DFT results

compound  space group  case  functional  CBM depth below vacuum [eV]
triclinic CsPO2S(001) surface  P-1  S termination above Cs, from the bulk band edges  r²SCAN+rVV10  1.02
Ge2SiAs3  C2/m  (20-1) surface, ending in As over As and As, from the bulk band edges  r²SCAN+rVV10  4.12
monoclinic MoLa2CaO6(001) surface  P2_1/c  2 O termination above CaMo, from the bulk band edges  HSE06 hybrid DFT  1.84
monoclinic In2Ag2TeSe3(110) surface  C2  Ag termination above Se, from the bulk band edges  r²SCAN+rVV10  5.15